DFT results

With DD-RSH-CAM, we obtain for a B(Ca) center in α-CaF₂ a distance from the B atom to its nearest neighbour, F (charge +1) of 1.38 Å, a displacement of the B atom from the lattice site (charge +1) of 0.02 Å, a distance from the B atom to its nearest neighbour, F (charge -1) of 1.28 Å, a displacement of the B atom from the lattice site (charge -1) of 1.28 Å, a distance from the B atom to its nearest neighbour, F (charge -2) of 1.29 Å and a displacement of the B atom from the lattice site (charge -2) of 1.48 Å.
With DD-RSH-CAM, we obtain for a S(O) center in c-In₂O₃ (remark: an unsure finite-size correction; the host's gap may be too wide) a transition level above valence band (+6/+4) of 1.85 eV and a transition level below conduction band (+6/+4) of 1.82 eV.
Calculations on the AlBr₂Cl adsorbate on the Al/Sc-terminated Al₃Sc(111) facet with r2SCAN+rVV10//rev-vdW-DF2 (remark: the same calculation in rev-vdW-DF2 missed its lab check on binding energies) yield a harmonic free energy of adsorption at 10 Pa (200 °C) of -0.77 eV, a harmonic free energy of adsorption at 10 Pa (300 °C) of -0.52 eV and a harmonic free energy of adsorption at 10 Pa (400 °C) of -0.27 eV.
Calculations on the V(N)–Al(Si) pair in β-Si₃N₄ (charge +2, on the N site with 3 Si at 1.73 Å, atom: N with 2 Si at 1.72 Å and 1 Al at 1.76 Å, 1.8 Å from the defect) with r²SCAN yield a Bader charge of N (ground state) of -2.32 e and a change in the Bader charge of N (from the perfect crystal) of -0.01 e.
With r2SCAN+rVV10, we obtain for the reaction Ga(acac)* + F* + Sn(acac)2(g) → Ga(acac)2* + SnF(acac)(g) at the added Ga atom (originally bonded to 6 F) on GaF₃(011̄2) with one added GaF₃ unit (2.01 nm² cell) (remark: not checked against measurements; a state may be metastable) a reaction energy of the ligand's uptake of -0.98 eV.
With PBEsol ΔSCF on r2SCAN+rVV10 geometries, we obtain for a surface Si atom (bonded to 4 Ni and Si, and to N of the adsorbate; level with the adsorbate-free surface's top heavy atom) beside intact adsorbed HNEt2 on clean NiSi(010) (Pnma setting, b the shortest axis) (coverage 0.89 per nm²) (remark: its lab check passed, but had no case like this; the thin slab distorts; the surface is metastable, as it has a lower form) a core-level Si 2p3/2 binding energy (from the Fermi level, calibrated to one measured line) of 99.98 eV and a core-level Si 2p3/2 binding-energy shift (relative to the substrate's own line) of 0.21 eV.
With ωB97M-V//ωB97X-D3(BJ), we obtain for the unimolecular decomposition of the free OsF cation to F + Os⁺ (remark: not checked against measurements; includes a large, rough spin-orbit shift) a dissociation energy at 0 K of 3.99 eV.
With optB88-vdW//rev-vdW-DF2, we obtain for NH₂ overlayer on Rh(211) (1.07 nm² cell) (remark: the surface itself rearranges; at best metastable in rev-vdW-DF2) a mean formation energy per adsorbate (17.8 per nm², against NH3(g) and H2(g)) of 0.45 eV.
Calculations on an R-stacked MoSe₂(top)/WSe₂(bottom) bilayer in the AbA BcB registry (sites lettered from the bottom, anions in capitals, strained to a common lattice, in an applied vertical field D/ε0, positive upward, atoms held fixed) with r2SCAN+rVV10 (remark: not checked against measurements) yield an out-of-plane electronic polarizability per area over ε0 (slope of the potential step against the field) of 11.10 Å.
Calculations on IrSi in Pnma (0.2 at.% excess Si) with PBEsol + dilute-defect thermodynamics (remark: the same calculation in r2SCAN missed its lab check on diffusion in compounds; the perfect crystal would probably distort at 0 K; the crystal distorts easily, so it may depend on the cell; may not be converged with the cell's size) yield an effective activation energy at 300 °C of diffusion by the Si interstitial, formation plus migration (along c) of 1.89 eV.
With ωB97M-V//ωB97X-D3(BJ), we obtain for electron-impact cracking of CFBrI₂ gas to CFBrI⁺ + I + 2e⁻ a thermochemical threshold energy at 0 K of 9.57 eV.
With RPBE on r2SCAN+rVV10 geometries, we obtain for Ti adatom on a free-standing 1T-HfS₂ monolayer containing a single top-layer S vacancy (remark: the same calculation in r2SCAN+rVV10 missed its lab check; may not be converged) an energy relative to the free atom (at the transition state for passing through) of -1.88 eV and an energy relative to an adatom on the pristine sheet (at the transition state for passing through) of 2.18 eV.